PET-OMAD-S (machine-learned potential) gives ordered InSb<sub>0.25</sub>P<sub>0.75</sub> (space group P-43m) a formation energy of -0.13 eV/atom.